Computed values

r2SCAN+rVV10 predicts that the reaction Si-H + HBr → Si-Br + H2 of one molecule with one Si-H bond in silicon (amorphous, hydrogenated, 10 at.% H, cell formula H12Si108) (selected Si–H bond, r = 1.49 Å, low TS energy, Si (attacked) 1.49 Å from H and 2.32, 2.32, 2.35 Å from its Si neighbours, H (leaving) bound to 1 Si) (remark: a learned potential made the glass; some cells of the glass have a lower form) has a zero-point contribution to the precursor-state energy (referenced to the gas-phase molecule and pristine glass) of 0.03 eV and a ΔE_ZPE for the reaction of the free gas with the empty glass, with the by-product removed to the gas phase of -0.08 eV.
r2SCAN+rVV10 predicts that the reaction Si-O + NH3 → Si-NH2 + H-O of one molecule with one Si-O bond in Zn2SiO4 glass (at one typical 1.64 Å bond of the attacked SiO4 unit, leaving O shared by 1 Si and 2 Zn, its other bonds at 121° and 125° to this one) (remark: a learned potential made the glass; other bonds change too) has a zero-point contribution to the precursor-state energy (referenced to the gas-phase molecule and pristine glass) of 0.18 eV and a ΔZPE of reaction (vs. free molecule + bare glass) of 0.15 eV.
r2SCAN+rVV10 gives the reaction Al-N + NH3 → Al-NH2 + H-N of one molecule with one Al-N bond in amorphous Al3O3N (at one 1.88 Å bond picked for a low transition state and for a low product, with the attacked Al bonded to 4 O and 1 N, and the leaving N to 4 Al at angles of 89°, 109° and 110° to the bond) (remark: a learned potential made the glass; other bonds change too) a zero-point contribution to the precursor-state energy (referenced to the gas-phase molecule and pristine glass) of 0.15 eV.
r2SCAN+rVV10 predicts that the reaction Si-C + H2S → Si-SH + H-C of one molecule with one Si-C bond in amorphous SiOCN with 11% H (modelled as Si40O40N18C10H14) (at one 1.86 Å bond picked as typical, with the attacked Si bonded to 2 O, 1 N and 1 C, and the leaving C to 2 H and 2 Si at angles of 109°, 110° and 112° to the bond) (remark: the glass is a bond-switching model) has a zero-point contribution to the precursor-state energy (referenced to the gas-phase molecule and pristine glass) of 0.05 eV, a ZPE correction to the TS energy (relative to the gas-phase molecule and the empty glass) of 0.05 eV and a ΔZPE of reaction (vs. free molecule + bare glass) of 0.19 eV.
r2SCAN+rVV10 gives the reaction S-S + HBr → S-Br + H-S of one molecule with one S-S bond in GeS2 glass (at one 2.06 Å bond picked for a low transition state, with the attacked S bonded to 1 S and 1 Ge, and the leaving S to 2 S at an angle of 107° to the bond) (remark: a learned potential made the glass) a zero-point contribution to the precursor-state energy (referenced to the gas-phase molecule and pristine glass) of 0.04 eV and a ΔZPE of reaction (vs. free molecule + bare glass) of 0.08 eV.
r2SCAN+rVV10 predicts that the reaction Si-O + CH3OH → Si-OCH3 + H-O of one molecule with one Si-O bond in Si22C22O33H66 model of organosilicate glass (SiCOH) with a methyl-to-silicon ratio of 1 (one site picked for a low-lying TS, d(Si–O) = 1.63 Å, ∠Si–O–Si = 132°, attacked Si bound to 3 O + 1 C, leaving O to 2 Si) (remark: the glass is a bond-switching model) has a zero-point contribution to the precursor-state energy (referenced to the gas-phase molecule and pristine glass) of 0.06 eV and a ΔZPE of reaction (vs. free molecule + bare glass) of 0.06 eV.
r2SCAN+rVV10 gives the reaction Si-N + CH3OH → Si-OCH3 + H-N of one molecule with one Si-N bond in Si2N2O glass (for one typical Si–N bond of length 1.69 Å, Si bound to 1 O and 3 N, departing N bound to 3 Si, Si–N–Si angles of 90° and 156° to this bond) (remark: a learned potential made the glass; other bonds change too) a zero-point contribution to the precursor-state energy (referenced to the gas-phase molecule and pristine glass) of 0.17 eV.
r2SCAN+rVV10 predicts that the reaction Na-O + NH3 → Na-NH2 + H-O of one molecule with one Na-O bond in Na2Si2O5 glass (at one typical 2.24 Å bond of the attacked NaO5 unit, leaving-group O attached to 1 Si and 3 Na, its other bonds at 86°, 116° and 120° to this one) (remark: a learned potential made the glass; other bonds change too; includes a lasting rearrangement of the glass) has a zero-point contribution to the precursor-state energy (referenced to the gas-phase molecule and pristine glass) of 0.13 eV.
r2SCAN+rVV10 gives the reaction Si-O + H2 → Si-H + H-O of one molecule with one Si-O bond in amorphous SiO_x (x = 1.5) in a supercell of composition Si44O66 (single typical site: bond length 1.6 Å, Si under attack with 4 O neighbors, departing O with 2 Si neighbors and a bond angle of 156°) (remark: the glass is a bond-switching model) a zero-point contribution to the precursor-state energy (referenced to the gas-phase molecule and pristine glass) of 0.12 eV.
r2SCAN+rVV10 predicts that the reaction Si-O + H2 → Si-H + H-O of one molecule with one Si-O bond in amorphous MgSiO3 (at one 1.63 Å bond picked as typical, with the attacked Si bonded to 4 O, and the leaving O to 1 Si and 2 Mg at angles of 117° and 125° to the bond) (remark: a learned potential made the glass) has a zero-point contribution to the precursor-state energy (referenced to the gas-phase molecule and pristine glass) of 0.19 eV.
r2SCAN+rVV10 gives the reaction Si-O + H2 → Si-H + H-O of one molecule with one Si-O bond in Si4O5N2 glass (one typical bond, r = 1.63 Å, θ(Si–O–Si) = 152°, nearest neighbors of attacked Si: 2 O and 2 N, of leaving O: 2 Si) (remark: a learned potential made the glass) a zero-point contribution to the precursor-state energy (referenced to the gas-phase molecule and pristine glass) of 0.03 eV and a ΔZPE of reaction (vs. free molecule + bare glass) of 0.28 eV.
r2SCAN+rVV10 gives the reaction As-Se + HF → As-F + H-Se of one molecule with one As-Se bond in As2Se3 glass (single typical site: bond length 2.4 Å, As under attack with 3 Se neighbors, departing Se with 2 As neighbors and a bond angle of 100°) (remark: a learned potential made the glass) a zero-point contribution to the precursor-state energy (referenced to the gas-phase molecule and pristine glass) of 0.04 eV and a ΔZPE of reaction (vs. free molecule + bare glass) of 0.00 eV.
r2SCAN+rVV10 gives the reaction In-O + H2 → In-H + H-O of one molecule with one In-O bond in In2O3 glass (single representative site, r(In–O) = 2.24 Å, 6 O on the attacked In, 4 In on the leaving O, angles to the bond 97°/99°/111°) (remark: a learned potential made the glass) a zero-point contribution to the precursor-state energy (referenced to the gas-phase molecule and pristine glass) of 0.21 eV.
r2SCAN+rVV10 predicts that the reaction Si-N + H2 → Si-H + H-N of one molecule with one Si-N bond in Hf2Si2O5N2 glass (single site selected for a low product, r(Si–N) = 1.78 Å, 3 O + 1 N on the attacked Si, 3 Si on the leaving N, angles to the bond 116°/120°) (remark: a learned potential made the glass) has a zero-point contribution to the precursor-state energy (referenced to the gas-phase molecule and pristine glass) of 0.14 eV, a ZPE correction to the TS energy (relative to the gas-phase molecule and the empty glass) of 0.12 eV and a ΔZPE of reaction (vs. free molecule + bare glass) of 0.28 eV.
r2SCAN+rVV10 gives the reaction Si-O + CH3OH → Si-OCH3 + H-O of one molecule with one Si-O bond in carbon-doped oxide (SiCOH) with one CH3 for every three Si (amorphous Si30C10O55H30 model) (single typical site: bond length 1.62 Å, Si under attack with 4 O neighbors, departing O with 2 Si neighbors and a bond angle of 136°) (remark: the glass is a bond-switching model) a zero-point contribution to the precursor-state energy (referenced to the gas-phase molecule and pristine glass) of 0.08 eV and a ΔZPE of reaction (vs. free molecule + bare glass) of 0.08 eV.
r2SCAN+rVV10 gives the reaction Sn-O + NH3 → Sn-NH2 + H-O of one molecule with one Sn-O bond in ZnSnO3 glass (at one typical 2.06 Å bond of the attacked SnO6 unit, leaving-group O attached to 2 Zn and 2 Sn, its other bonds at 91°, 98° and 104° to this one) (remark: a learned potential made the glass; other bonds change too; includes a lasting rearrangement of the glass) a zero-point contribution to the precursor-state energy (referenced to the gas-phase molecule and pristine glass) of 0.17 eV.
r2SCAN+rVV10 gives the reaction Si-C + H2S → Si-SH + H-C of one molecule with one Si-C bond in hydrogenated amorphous silicon carbide (SiC:H) with 42% H (modelled as Si40C44H60) (at one 1.86 Å bond picked as typical, with the attacked Si bonded to 1 H and 3 C, and the leaving C to 4 Si at angles of 95°, 104° and 109° to the bond) (remark: the glass is a bond-switching model) a zero-point contribution to the precursor-state energy (referenced to the gas-phase molecule and pristine glass) of 0.11 eV, a ZPE correction to the TS energy (relative to the gas-phase molecule and the empty glass) of -0.01 eV and a ΔZPE of reaction (vs. free molecule + bare glass) of 0.14 eV.
r2SCAN+rVV10 gives the reaction Zn-O + H2 → Zn-H + H-O of one molecule with one Zn-O bond in InGaZnO4 glass (local environment of one typical 1.99 Å bond: 4 O around the attacked Zn, 3 Zn and 1 In around the departing O, with angles of 107°, 108° and 126° to the bond at the latter) (remark: a learned potential made the glass) a zero-point contribution to the precursor-state energy (referenced to the gas-phase molecule and pristine glass) of 0.18 eV.